First-principles data

alpha-PbO2-type GeO₂ was studied in hybrid DFT (HSE06), where its calculated bandgap equals 3.95 eV. Measurements on GeO2 (rutile, P42/mnm) find a band gap of 4.68 eV. S on the Te site (next to 3 Ge and 3 Sb) in monoclinic GeSb₂Se₂Te₂ (space group Cm) (site fraction 1/12) was studied in hybrid DFT (HSE06), where its calculated largest gap near E_F equals 0.248 eV and its calculated highest occupied to lowest unoccupied eigenvalue gap equals 0.248 eV.